DFT results

We ran DFT (r2SCAN) on Ir₅NiV₆ (P2/m, No. 10) and found that its electronic density of states N(EF) with SO coupling is 0.80 per eV per atom and its spin-orbit-corrected cohesive energy E_coh is 5.86 eV/atom.
When Cu₃Pd₄Y (P4/mmm, No. 123) is calculated with DFT (r2SCAN), the average partial charge on yttrium by Bader partitioning is 1.71 e, the average partial charge on palladium by Bader partitioning is -0.50 e and the average partial charge on copper by Bader partitioning is 0.10 e.
When FeMn₂ (I4/mmm, No. 139) is calculated with DFT (r2SCAN), the Bader volume averaged over Mn sites is 12.7 Å3 and the Bader volume averaged over Fe sites is 13.6 Å3.
We ran r²SCAN+rVV10 on AsBa₂Se₄ (P2₁/m, No. 11) and found that its average partial charge on barium by Bader partitioning is 1.47 e, its average partial charge on arsenic by Bader partitioning is 0.49 e and its average partial charge on selenium by Bader partitioning is -0.86 e.
We ran r²SCAN+rVV10 on BrH₂I₃Nd₂ (P3m1, No. 156) and found that its E_form is -1.52 eV/atom.
When CrGeO₆Ti (P4₂nm, No. 102) is calculated with r²SCAN+U, the valence-band separation Ev1 − Ev2 within the VBM spin channel is 0.09 eV.
When V2Ni3 (Cmcm) is calculated with DFT (r2SCAN), the DOS at the Fermi level is 0.70 per eV per atom.
When F₄HgLiRb (P2₁/m, No. 11) is calculated with DFT (r2SCAN), the theoretical lowest direct bandgap is 3.18 eV and the theoretical band gap in the presence of spin-orbit coupling is 3.03 eV.
We ran DFT (r2SCAN) on Ca₂MgSn₅ (Pbam, No. 55) and found that its ωp is 4.46 eV, its RMS Fermi velocity is 6.98 ×10⁵ m/s, its bulk resistivity × electron mean free path is 18.9 ×10⁻¹⁶ Ω m², its smallest principal plasma frequency is 4.28 eV, its ħω_p (max) is 4.62 eV and its ρλ product along the best axis is 18.3 ×10⁻¹⁶ Ω m².
We ran DFT (r2SCAN) on Cr₂GeMo (P4₂/mmc, No. 131) and found that its bare intraband plasma frequency ħω_p is 3.75 eV, its lowest plasmon energy is 20.37 eV, its solar absorptance at zero transmittance is 41 %, its visible light transmission (VLT) through a 10 nm film is 18 % and its mean imaginary dielectric constant ε₂ due to interband transitions at wavelengths of 800 to 2500 nm is 39.
When C₁₈H₁₅N₃O₄ (P1̄, No. 2) is calculated with r²SCAN+rVV10, the hole mass mh at 17 degrees from [11̄1̄] is 3.0 m0 and the hole mass mh at 22 degrees from [111̄] is 10 m0.
We ran r²SCAN+rVV10 on AlGaK₂Se₄ (I4̄, No. 82) and found that its volume is 28.0 Å^3/atom.
We ran DFT (r2SCAN) on IrLa₈Pt₂Ru (P2/m, No. 10) and found that its worst-axis ρ0λ is 37.3 ×10⁻¹⁶ Ω m².
When Al₄Au₃La₂Ni (P4̄m2, No. 115) is calculated with DFT (r2SCAN), the magnitude of e²qQ/h at the Ni site is 1.92 MHz and the position of the highest-frequency peak in the nickel NQR spectrum is 0.962 MHz.
We ran DFT (r2SCAN) on ScY₆Zn₂ (C2/m, No. 12) and found that its ωp is 2.24 eV, its RMS Fermi velocity is 2.55 ×10⁵ m/s, its bulk resistivity × electron mean free path is 27.0 ×10⁻¹⁶ Ω m², its smallest principal plasma frequency is 1.76 eV, its ħω_p (max) is 2.66 eV and its ρλ product along the best axis is 21.0 ×10⁻¹⁶ Ω m².
When Al₄MgPt (Cmcm, No. 63) is calculated with DFT (r2SCAN), the volume is 17.6 Å^3/atom.